DFT results

## ZnBeC₂N₄ [C222, No. 21]
HSE06 hybrid DFT results
average volume per atom: 11.2 Å³ per atom

## AgNa₂AsCl₆ [R3, No. 146]
r2SCAN meta-GGA results
high-frequency dielectric constant: 4.05

## AgGeI3 [P6322]
r2SCAN+rVV10 results
formation energy per atom: -0.24 eV atom⁻¹

## Cs3KHBr5 [P4mm]
HSE06 hybrid DFT results
calculated lowest direct bandgap: 5.54 eV

## WS₂ [P31m, No. 157]
r2SCAN+rVV10 results
density ρ: 7.32 g/cm³
energy of cohesion: 5.58 eV atom⁻¹
expt.: WS2 (P63/mmc): cohesive energy 5.78 eV per atom; WS2 (tungstenite, hexagonal, P63/mmc): density 7.5 g/cm³ (283 K)

## Au₂YCa [Fm3̄m, No. 225]
DFT (PBE) results
magnetization M: 0.00 Bohr magnetons per atom

## TiZr₂Sb [I4̄, No. 82]
r2SCAN meta-GGA results
rms electron velocity at the Fermi level: 1.34 10⁵ m/s

## ScP₃O₉ [R32, No. 155]
r2SCAN meta-GGA results
formation energy per atom: -2.63 eV atom⁻¹